crystal, symmetry, system, theory, remark, result
KZnP, -, "thin (11-20)-oriented layer, about 10 Å thick (on the ordered crystal's own axes)", SCAN+rVV10, -, ionization energy 3.82 eV
MoGaO4, I41/a, -, r2SCAN, -, magnetization M 0.17 μB/atom
Li2CaBr4, C2/m, "(110) surface, 4.0 Å film", HSE06, -, E_surf 0.20 J/m2
SnTaNbO6, Cm, -, HSE06, -, volume per atom 15.1 Å^3/atom
Ni5Cu7, P3m1, "manganese substitutional on copper (Mn_{Cu}) (site 6 of 7), 14.3% Mn", PBEsol+DMFT, -, largest persistent d-electron local moment in the paramagnet 3.150 μ_B; largest instantaneous d-shell magnetic moment 3.407 μ_B
Sr2Pd3ZnSi4, C222, "nickel substitutional on palladium (Ni_{Pd}) (4-fold site), 1 in 9", BEEF-vdW, doubtful: it includes the strain energy of another functional's geometry, substitution energy E_sub 0.57 eV
Ag2SiTe3, Cmc2_1, -, HSE06, -, lattice parameter a 13.23 Å; b 7.710 Å; unit-cell edge length c 7.199 Å; density 5.669 g/cm^3; mean nearest-neighbour distance 2.592 Å; average distance from Si to its 4 nearest neighbors 2.539 Å
ordered In0.75Ga0.25As, P3m1, "tin substitutional on gallium (Sn_{Ga}), 1 in 4", LDA, doubtful, net spin magnetic moment per cell 0.216 μ_B; highest spin moment of any atom 0.031 μ_B